Computed values

monoclinic KNaLi₂Ti₂Cr₂Se₈ (space group No. 12) / r2SCAN / E_f -1.2 eV per atom